TiBr4 (P21/c): theory against experiment

Density
- calculated, r²SCAN+rVV10: 3.59 g/cm³
- experiment: 3.33 g/cm³ (monoclinic)

Formation energy
- calculated, r²SCAN+rVV10: -1.333 eV/atom
- experiment: -618 kJ/mol, or -1.28 eV/atom (formation enthalpy, SnBr4 type)